Simulation summary

Calculations on Cd3SbBr3 (space group #221) ((111) plane strained biaxially by -2.4%) with DFT-PBEsol yield a density of states within about 0.2 eV of the Fermi level of 0.171 states/eV per atom, an energy relative to the unstrained cell of 6.319 meV/atom and a mean in-plane stress, positive in tension of -1.464 GPa. Calculations on Al3N2Sb (space group Immm) with PBEsol+D3 yield a density of states within about 0.2 eV of the Fermi level of 0.216 states/eV per atom. Calculations on MoHf4C2N3 (space group #107) with DFT-PBEsol yield a density of states within about 0.2 eV of the Fermi level of 0.370 states/eV per atom. With DFT (r2SCAN), we obtain for VTlAgF6 (space group #216) ((111) plane strained biaxially by -1.5%) (remark: doubtful: the run may have ended in a false, metastable or unconverged electronic or spin state) a density of states within about 0.2 eV of the Fermi level of 0.917 states/eV per atom and an energy relative to the unstrained cell of 0.690 meV/atom. With revTPSS, we obtain for Ti2Zr2CN3 (space group #160) (uniaxial [0001] strain of +2.4%) a density of states within about 0.2 eV of the Fermi level of 0.346 states/eV per atom. Calculations on CuCoBa2N (space group #123) with DFT (r2SCAN) yield a density of states within about 0.2 eV of the Fermi level of 0.450 states/eV per atom, a shear modulus (Hill average) of 30.23 GPa, a Young's modulus (Hill average) of 77.88 GPa, an elastic constant C11 of 104.5 GPa, an elastic constant C12 of 26.88 GPa and an elastic constant C13 of 19.34 GPa. With DFT-PBEsol, we obtain for Mn4Al3 (space group I4/mmm) a density of states within about 0.2 eV of the Fermi level of 0.745 states/eV per atom. With MS0, we obtain for Mo8Cu (space group #139) (uniaxial [110] strain of +1%) a density of states within about 0.2 eV of the Fermi level of 0.728 states/eV per atom, an energy relative to the unstrained cell of 1.000 meV/atom and a uniaxial stress, positive in tension of 2.273 GPa. Calculations on Ga2In2SbTe3 (space group #44) with hybrid DFT (HSE06) yield a density of states within about 0.2 eV of the Fermi level of 0.279 states/eV per atom. Calculations on MoHf3N3 (space group #160) (at 6 GPa) with DFT-PBEsol yield a density of states within about 0.2 eV of the Fermi level of 0.752 states/eV per atom. With hybrid DFT (HSE06), we obtain for Fe4SiGe3 (space group Im-3m) (remark: doubtful) a density of states within about 0.2 eV of the Fermi level of 0.120 states/eV per atom. Calculations on PtRu2Zr3 (space group #123) ((001) plane strained biaxially by +2%) with DFT (LDA) yield a density of states within about 0.2 eV of the Fermi level of 0.831 states/eV per atom.